PBEsol on HSE06 geometries gives F_O-La_Hf in ordered Hf0.5Zr0.5O2 (Pc) (polar orthorhombic phase, Hf and Zr in alternate (001) planes, charge -1, spin 1/2, on the O site with 1 Hf and 2 Zr at a mean 2.11 Å, about C1 symmetry, nucleus: Zr with 6 O at 2.10 to 2.40 Å and 1 F at 2.16 Å, with the most spin) (remark: hardly checked against measurements for such a metal; much of the isotropic part may be the PAW potential's error; the isotropic part is numerically unsure by about 3 MHz; the orbital term is left out, and may be large; the isotropic part lacks core polarization) an isotropic hyperfine parameter a for zirconium-91 of 40.7 MHz. DD-PBE0 on HSE06 geometries gives Mg_Zr-N_O in m-zirconium dioxide (charge +2, spin 1/2, on the O site with 3 Zr at a mean 2.09 Å, about C1 symmetry, nucleus: Zr with 6 O at 2.00 to 2.30 Å and 1 N at 2.63 Å, 2.63 Å from the atom with the most spin) (remark: the isotropic part is numerically unsure by about 3 MHz; the isotropic part lacks core polarization) an isotropic hyperfine parameter a for zirconium-91 of 12.0 MHz.